We ran r²SCAN+rVV10 on the reaction Si-C + HBr → Si-Br + H-C of one molecule with one Si-C bond in amorphous SiOCN with 11% H (modelled as Si40O40N18C10H14) (at one 1.88 Å bond picked as typical, with the attacked Si bonded to 2 O, 1 N and 1 C, and the leaving C to 2 H and 2 Si at angles of 106°, 106° and 129° to the bond, at the transition state) (remark: the glass is a bond-switching model) and found that its Bader charge of the attacked Si is 3.10 e, its Bader charge of the leaving C is -1.23 e, its Bader charge of the molecule's Br is -0.62 e and its Bader charge of the transferred H is 0.25 e.
When Co on a lattice site in diamond (carbon) (charge -2, spin 3/2, about Td symmetry, nucleus: C with 4 C at 1.54 Å, 3.56 Å from the atom with the most spin, mean of 6 alike) is calculated with r²SCAN on HSE06 geometries (remark: in a test radical the isotropic part was over 25% off the all-electron value), the isotropic ¹³C hyperfine coupling a is -0.56 MHz and the axial ¹³C hyperfine coupling b (A∥ = a + 2b) is 0.36 MHz.
We ran HSE06 on r²SCAN geometries on an O atom (bonded to 1 Ga and 3 Zn at 1.86 to 2.11 Å) in amorphous gallium zinc oxide with an atomic Ga:Zn ratio of 1:1 (defect-free quenched configuration #6) (remark: such values missed their lab check; a learned potential made the glass) and found that its quadrupole coupling C_Q of ¹⁷O is -2.99 MHz.
When the etch step *HfF5 + HF(g) → *HfF5-F + H (on 1 O) (HF splitting its H-F bond) on amorphous-phase HfO₂, θ(F) = 6.7 nm⁻² (at a site where one Hf atom starts bonded to F at 1.89, F at 2.06, F at 2.09, F at 2.15, F at 2.16, O at 1.96 Å, 1.19 nm² cell) is calculated with rev-vdW-DF2//r²SCAN+rVV10 (remark: not checked against measurements; an adsorbed atom ends beneath the surface; one patch of a glass that a learned potential made; one site of one small amorphous model; the surface is metastable, as it has a lower form), the energy of the same dissociation (from the separated reactants to its lowest product found, which may be bonded otherwise than in the equation) is -0.67 eV.